Calculated properties

- cubic diamond (C), uniaxially strained by -1.5% along [110]: DFT-LDA low-frequency dielectric constant 5.8 [measured: C (diamond, Fd-3m): static permittivity 5.5 (undoped)]